{"formula": "bare Pt(111)", "case": "N atom (in H3N2; bonded to 2 H and N, and to Pt of the surface) of the adsorbed product of the step N2H4 → NHNH2* + H* (N2H4 dissociates at a bond to H), coverage 0.94 per nm²", "xc": "RPBE ΔSCF on r2SCAN+rVV10 geometries", "remark": "the program warned about the relaxation's electronic state; the product may have lower forms", "core-level N 1s binding energy (from the Fermi level, calibrated to one measured line) [eV]": 400.67}
{"formula": "anatase TiO2(001) hydroxylated to 4.7 terminal OH groups/nm²", "case": "N atom (in C2H8NOTi; bonded to H, 2 C and Ti; donating an H bond to O) of the adsorbed product of the step (O)2Ti(NMe2)2* + H2O → (O)2Ti(NMe2)(OH)* + HNMe2 (earlier: Ti(NMe2)4 binds at O-H and loses NMe2 as HNMe2, then the grafted group loses NMe2 as HNMe2 to another O-H), surface coverage 0.78 nm⁻²", "xc": "HSE06 ΔSCF on r2SCAN+rVV10 geometries", "remark": "its lab check passed, but had no case like this; the real surface's full reconstruction is left out; one NMe2 had taken a further hydrogen beforehand, which the equation doesn't show; the product may have lower forms", "core-level N 1s binding energy (from the vacuum level of the adsorbate-free surface, calibrated to one measured line) [eV]": 406.22}
{"formula": "hydroxylated (001) face of monoclinic-phase ZrO2 bearing 7.5 bridging OH groups per square nanometer", "case": "N atom (in C6H18N3Zr; bonded to 2 C and Zr; one of 2 alike) of the adsorbed product of the step O-H* + Zr(NMe2)4 → O-Zr(NMe2)3* + HNMe2, surface coverage 0.93 nm⁻²", "xc": "HSE06 ΔSCF on r2SCAN+rVV10 geometries", "remark": "its lab check passed, but had no case like this; the product may have lower forms", "core-level N 1s binding energy (from the vacuum level of the adsorbate-free surface, calibrated to one measured line) [eV]": 402.41}
{"formula": "β-Si3N4(0001) termination carrying 6.0 NH2 + 6.0 NH per nm²", "case": "N atom (in a molecule with no bond to the surface; bonded to 2 C and Zr; accepting an H bond from N; one of 4 alike) of intact adsorbed Zr(NEtMe)4, surface coverage 0.67 nm⁻²", "xc": "r2SCAN ΔSCF on r2SCAN+rVV10 geometries", "remark": "its lab check passed, but had no case like this", "core-level N 1s binding energy (from the vacuum level of the adsorbate-free surface, calibrated to one measured line) [eV]": 402.00, "core-level N 1s binding-energy shift (relative to the substrate's own line) [eV]": 1.58, "initial-state part of the N 1s shift (relative to the substrate's own line) [eV]": 1.42, "final-state (screening) part of the N 1s shift (relative to the substrate's own line) [eV]": 0.16}
{"formula": "α-cristobalite SiO2(101) with 4.9 single silanols per nm²", "case": "N atom (in a molecule with no bond to the surface; bonded to 2 C and Mo; one of 4 alike) of intact adsorbed Mo(NMe2)4, coverage 0.61 per nm²", "xc": "HSE06 ΔSCF on r2SCAN+rVV10 geometries", "remark": "its lab check passed, but had no case like this", "core-level N 1s binding energy (from the vacuum level of the adsorbate-free surface, calibrated to one measured line) [eV]": 403.18}
{"formula": "hydroxylated monoclinic HfO2(-111), with 2.3 terminal OH and 2.3 bridging OH per nm²", "case": "N atom (in C12H29N3Ta; bonded to 2 C and Ta, and to Hf of the surface) of the adsorbed product of the step O-H* + Ta(NtBu)(NEt2)3 → O-Ta(NtBu)(NEt2)2* + HNEt2, coverage 0.76 per nm²", "xc": "PBEsol ΔSCF on r2SCAN+rVV10 geometries", "remark": "its lab check passed, but had no case like this; the product may have lower forms", "core-level N 1s binding energy (from the vacuum level of the adsorbate-free surface, calibrated to one measured line) [eV]": 403.08}
{"formula": "hydroxylated β-Ga2O3(010) surface with 5.8 terminal and 5.8 bridging OH groups per nm²", "case": "N atom (in C4H13N2OSn; bonded to 2 C and Sn) of the adsorbed product of the step O-Sn(NMe2)3* + H2O → O-Sn(NMe2)2(OH)* + HNMe2 (earlier: Sn(NMe2)4 binds at O-H and loses NMe2 as HNMe2), surface coverage 0.73 nm⁻²", "xc": "r2SCAN ΔSCF on r2SCAN+rVV10 geometries", "remark": "its lab check passed, but had no case like this; the product may have lower forms", "core-level N 1s binding energy (from the vacuum level of the adsorbate-free surface, calibrated to one measured line) [eV]": 403.10}
{"formula": "bixbyite (Ia-3) In2O3 with a hydroxylated (111) face carrying bridging OH at an areal density of 3.4 nm⁻²", "case": "N atom (in C8H25HfN4; bonded to H, 2 C and Hf; donating an H bond to O) of reacted Hf(NMe2)4 (turned into C8H25HfN4 (with H from the slab, on In and O)), surface coverage 0.56 nm⁻²", "xc": "PBEsol ΔSCF on r2SCAN+rVV10 geometries", "remark": "its lab check passed, but had no case like this; other products may be lower", "core-level N 1s binding energy (from the vacuum level of the adsorbate-free surface, calibrated to one measured line) [eV]": 403.61}
{"formula": "clean (110) surface of tungsten", "case": "N atom (bonded to 3 H, and to W of the surface) of intact adsorbed NH3, surface coverage 0.88 nm⁻²", "xc": "RPBE ΔSCF on r2SCAN+rVV10 geometries", "remark": "its lab check passed, but had no case like this", "core-level N 1s binding energy (from the Fermi level, calibrated to one measured line) [eV]": 400.18}
{"formula": "clean (110) surface of molybdenum", "case": "N atom (bonded to 2 C and W) of intact adsorbed W(NtBu)2(NMe2)2, surface coverage 0.65 nm⁻²", "xc": "r2SCAN ΔSCF on r2SCAN+rVV10 geometries", "remark": "its lab check passed, but had no case like this; partly dissociated, with a bond stretched by over 18%; at best metastable, as a reacted form is lower", "core-level N 1s binding energy (from the Fermi level, calibrated to one measured line) [eV]": 398.08}
{"formula": "bare cubic TaN(100), distorted", "case": "surface N atom (bonded to 5 Ta, and to W of the adsorbate; 0.6 Å below the adsorbate-free surface's top heavy atom) beside intact adsorbed WCl5, coverage 0.65 per nm²", "xc": "PBEsol ΔSCF on r2SCAN+rVV10 geometries", "remark": "its lab check passed, but had no case like this; the thin slab distorts; the surface is metastable, as it has a lower form; the slab is probably too thin, so it may be 0.4 eV off", "core-level N 1s binding energy (from the Fermi level, calibrated to one measured line) [eV]": 398.24, "core-level N 1s binding-energy shift (relative to the substrate's own line) [eV]": -0.40}
{"formula": "clean TiN(100) surface", "case": "surface N atom (bonded to 5 Ti, and to Si of the adsorbate; 0.3 Å above the adsorbate-free surface's top heavy atom) beside intact adsorbed SiMe2Cl2, surface coverage 0.86 nm⁻²", "xc": "PBEsol ΔSCF on r2SCAN+rVV10 geometries", "remark": "its lab check passed, but had no case like this; partly dissociated, with a bond stretched by over 18%; at best metastable, as a reacted form is lower", "core-level N 1s binding energy (from the Fermi level, calibrated to one measured line) [eV]": 397.70, "core-level N 1s binding-energy shift (relative to the substrate's own line) [eV]": 0.26}
{"formula": "a-Ta2O5 with OH coverage of 4.7 nm⁻²", "case": "N atom (in C8H19N2Ta; bonded to C and Ta) of the adsorbed product of the step O-H* + O-Ta(NtBu)(NEt2)2* → (O)2Ta(NtBu)(NEt2)* + HNEt2 (earlier: Ta(NtBu)(NEt2)3 binds at O-H and loses NEt2 as HNEt2), surface coverage 0.79 nm⁻²", "xc": "HSE06 ΔSCF on r2SCAN+rVV10 geometries", "remark": "its lab check passed, but had no case like this; one small patch, and a learned potential made the glass; the surface is metastable, as it has a lower form; the product may have lower forms", "core-level N 1s binding energy (from the vacuum level of the adsorbate-free surface, calibrated to one measured line) [eV]": 401.09}
{"formula": "clean (0001) surface of cobalt", "case": "N atom (bonded to N) of intact adsorbed N2, surface coverage 1.19 nm⁻²", "xc": "PBEsol ΔSCF on r2SCAN+rVV10 geometries", "core-level N 1s binding energy (from the Fermi level, calibrated to one measured line) [eV]": 398.81}
{"formula": "bare Si(100), with buckled dimers (p(2×2))", "case": "N atom (in C8H21N2Si; bonded to H, C and Si) of reacted SiH2(NHtBu)2 (split into C8H21N2Si (on Si) and H (on Si)), coverage 0.42 per nm²", "xc": "r2SCAN ΔSCF on r2SCAN+rVV10 geometries", "remark": "its lab check passed, but had no case like this; other products may be lower", "core-level N 1s binding energy (from the vacuum level of the adsorbate-free surface, calibrated to one measured line) [eV]": 403.85}
{"formula": "bare MgO(100)", "case": "N atom (bonded to 2 C and Sn) of intact adsorbed Sn(NMe2)4, coverage 0.71 per nm²", "xc": "PBEsol ΔSCF on r2SCAN+rVV10 geometries", "remark": "its lab check passed, but had no case like this", "core-level N 1s binding energy (from the vacuum level of the adsorbate-free surface, calibrated to one measured line) [eV]": 402.30}
{"formula": "hydroxylated α-Al2O3(0001) termination with 15.3 μ-OH/nm²", "case": "N atom (in a molecule with no bond to the surface; bonded to C and Mo; one of 2 alike) of intact adsorbed Mo(NtBu)2(NMe2)2, surface coverage 0.73 nm⁻²", "xc": "r2SCAN ΔSCF on r2SCAN+rVV10 geometries", "remark": "its lab check passed, but had no case like this", "core-level N 1s binding energy (from the vacuum level of the adsorbate-free surface, calibrated to one measured line) [eV]": 401.46}
{"formula": "H_fcc/Ru(0001) at θ_H = 1", "case": "N atom (in C8H22N2Si; bonded to 2 H, C and Si) of reacted SiH2(NHtBu)2 (turned into C8H23N2Si (with H from the slab, on Ru)), surface coverage 0.63 nm⁻²", "xc": "RPBE ΔSCF on r2SCAN+rVV10 geometries", "remark": "its lab check passed, but had no case like this; other products may be lower", "core-level N 1s binding energy (from the Fermi level, calibrated to one measured line) [eV]": 400.85}
{"formula": "clean (111) surface of palladium", "case": "N atom (bonded to 2 C and Si, and to Pd of the surface; one of 2 alike) of intact adsorbed SiMe2(NMe2)2, surface coverage 0.95 nm⁻²", "xc": "PBEsol ΔSCF on r2SCAN+rVV10 geometries", "remark": "its lab check passed, but had no case like this", "core-level N 1s binding energy (from the Fermi level, calibrated to one measured line) [eV]": 399.20}
{"formula": "amorphous HfO2 film on amorphous In2O3", "case": "added N atom (bonded to 3 Hf at 2.12 to 2.24 Å and 1 In at 2.20 Å; at the interface) at an O vacancy with added N (charge -1; at the interface) in a stack", "xc": "HSE06 ΔSCF", "remark": "atoms' shifts narrowly missed their lab check; one small model of the interface", "core-level N 1s binding energy (from the valence band maximum of amorphous In2O3, calibrated to one measured line) [eV]": 392.64}
{"formula": "amorphous Al2O3 film on amorphous In3GaZn2O8", "case": "added N atom (bonded to 4 In at 2.09 to 2.17 Å; 6.8 Å into the amorphous In3GaZn2O8 from the interface) at an O vacancy with added N (charge -1; 6.8 Å into the amorphous In3GaZn2O8 from the interface) in a stack", "xc": "HSE06 ΔSCF", "remark": "atoms' shifts narrowly missed their lab check; one small model of the interface; includes a wider rearrangement of the stack", "core-level N 1s binding energy (from the valence band maximum of amorphous In3GaZn2O8, calibrated to one measured line) [eV]": 393.67}
{"formula": "clean (111) surface of aluminum", "case": "N atom (in C2H6N; bonded to 2 C, and to Al of the surface) of reacted Sn(NMe2)4 (split into C6H18N3Sn (on Al) and C2H6N (on Al)), surface coverage 0.91 nm⁻²", "xc": "r2SCAN ΔSCF on r2SCAN+rVV10 geometries", "remark": "its lab check passed, but had no case like this; other products may be lower", "core-level N 1s binding energy (from the Fermi level, calibrated to one measured line) [eV]": 397.52}
{"formula": "amorphous HfO2 capacitor with W(110) electrodes and 6.2 excess O atoms per nm²", "case": "added N atom (bonded to 3 W at 2.00 to 2.16 Å and 1 Hf at 2.10 Å; 1.3 Å outside the electrode's outer plane) at N on O's site (1.3 Å outside the electrode's outer plane) in a stack", "xc": "r2SCAN ΔSCF", "remark": "atoms' shifts narrowly missed their lab check; one small model of the interface; the stack has a lower, rebuilt form; the oxide's binding energies are probably too high", "core-level N 1s binding energy (from the Fermi level, calibrated to one measured line) [eV]": 396.81}
{"formula": "(10-10)-oriented GaN whose outermost Ga atoms each carry one NH2 and whose outermost N atoms each carry one H", "case": "surface N atom (bonded to 3 H and Ga; donating an H bond to N, donating an H bond to O; 0.1 Å above the adsorbate-free surface's top heavy atom) beside reacted acetic acid (split into C2H3O2 (with no bond to the surface) and H (on N)), surface coverage 1.01 nm⁻²", "xc": "HSE06 ΔSCF on r2SCAN+rVV10 geometries", "remark": "its lab check passed, but had no case like this; other products may be lower", "core-level N 1s binding energy (from the vacuum level of the adsorbate-free surface, calibrated to one measured line) [eV]": 403.97, "core-level N 1s binding-energy shift (relative to the substrate's own line) [eV]": 2.78}